Computed values

Na3BO3 in P21/c (at 300 K) was studied in r2SCAN, where its lattice component of thermal conductivity (κ_l) equals 1.8 W/mK, its k_L (no isotope scattering) equals 1.8 W/mK, its phonon thermal conductivity κ_ph in grains of size 100 nm equals 1.7 W/mK, its thermal diffusivity of the lattice equals 0.70 mm²/s, its volumetric heat capacity at constant volume equals 2.57 MJ/(m³ K) and its heat-capacity-weighted anharmonic phonon linewidth as a percentage of frequency equals 4.1.
rhombohedral Li3Fe2(PO4)3 (T/K = 600) was studied in r²SCAN+U, where its lattice component of thermal conductivity (κ_l) equals 1.9 W/mK, its k_L (no isotope scattering) equals 1.9 W/mK, its phonon thermal conductivity κ_ph in grains of size 100 nm equals 1.7 W/mK, its thermal diffusivity of the lattice equals 0.59 mm²/s, its volumetric heat capacity at constant volume equals 3.19 MJ/(m³ K) and its heat-capacity-weighted anharmonic phonon linewidth as a percentage of frequency equals 6.8.
CsGa3(SeO3)2F6 in P6_3mc (T/K = 300) was studied in r2SCAN, where its lattice thermal conductivity κ_L in the a direction equals 3.0 W/mK, its lattice thermal conductivity along the b axis equals 3.0 W/mK and its c-axis lattice thermal conductivity equals 1.2 W/mK.
Ra2MnCl6 in P2_1/c (T/K = 300) was studied in r²SCAN+U+rVV10, where its lattice thermal conductivity κ_L in the a direction equals 0.74 W/mK, its lattice thermal conductivity along the b axis equals 0.71 W/mK and its c-axis lattice thermal conductivity equals 0.87 W/mK.
Within r²SCAN+U, MgNiF6 in R-3 (T/K = 300) is found to have a lattice component of thermal conductivity (κ_l) of 11 W/mK, a k_L (no isotope scattering) of 11 W/mK, a phonon thermal conductivity κ_ph in grains of size 100 nm of 7.4 W/mK, a thermal diffusivity of the lattice of 3.6 mm²/s, a volumetric heat capacity at constant volume of 2.94 MJ/(m³ K) and a heat-capacity-weighted anharmonic phonon linewidth as a percentage of frequency of 1.8.
WSe2 in P-6m2 (T/K = 600) was studied in r²SCAN+rVV10, where its lattice thermal conductivity κ_L in the a direction equals 28 W/mK, its lattice thermal conductivity along the b axis equals 28 W/mK and its c-axis lattice thermal conductivity equals 0.75 W/mK.
Within r2SCAN, KYP4O12 in C2/c (at 600 K) is found to have a lattice component of thermal conductivity (κ_l) of 1.1 W/mK, a k_L (no isotope scattering) of 1.1 W/mK, a phonon thermal conductivity κ_ph in grains of size 100 nm of 1.0 W/mK, a thermal diffusivity of the lattice of 0.39 mm²/s, a volumetric heat capacity at constant volume of 2.70 MJ/(m³ K) and a heat-capacity-weighted anharmonic phonon linewidth as a percentage of frequency of 7.9.
Within r2SCAN, LaAu2O4 in C2/c (T/K = 300) is found to have a lattice thermal conductivity κ_L in the a direction of 8.4 W/mK, a lattice thermal conductivity along the b axis of 8.3 W/mK and a c-axis lattice thermal conductivity of 8.3 W/mK.
Ba2CrO4 in P21/c (at 300 K) was studied in r²SCAN+U, where its lattice component of thermal conductivity (κ_l) equals 0.91 W/mK, its k_L (no isotope scattering) equals 0.91 W/mK, its phonon thermal conductivity κ_ph in grains of size 100 nm equals 0.85 W/mK, its thermal diffusivity of the lattice equals 0.45 mm²/s, its volumetric heat capacity at constant volume equals 2.02 MJ/(m³ K) and its heat-capacity-weighted anharmonic phonon linewidth as a percentage of frequency equals 7.2.
MnO(SeO4) in C2/c (T/K = 300) was studied in r²SCAN+U, where its lattice thermal conductivity κ_L in the a direction equals 6.1 W/mK, its lattice thermal conductivity along the b axis equals 7.0 W/mK and its c-axis lattice thermal conductivity equals 10 W/mK.
Within r2SCAN, TlPt2Se3 in P-3m1 (T/K = 600) is found to have a lattice component of thermal conductivity (κ_l) of 1.3 W/mK, a k_L (no isotope scattering) of 1.3 W/mK, a phonon thermal conductivity κ_ph in grains of size 100 nm of 1.0 W/mK, a thermal diffusivity of the lattice of 0.78 mm²/s, a volumetric heat capacity at constant volume of 1.69 MJ/(m³ K) and a heat-capacity-weighted anharmonic phonon linewidth as a percentage of frequency of 3.3.
CrBr3 in R-3 (T/K = 600) was studied in r²SCAN+U+rVV10, where its lattice component of thermal conductivity (κ_l) equals 2.0 W/mK, its k_L (no isotope scattering) equals 2.0 W/mK, its phonon thermal conductivity κ_ph in grains of size 100 nm equals 1.6 W/mK, its thermal diffusivity of the lattice equals 1.3 mm²/s, its volumetric heat capacity at constant volume equals 1.53 MJ/(m³ K) and its heat-capacity-weighted anharmonic phonon linewidth as a percentage of frequency equals 2.1.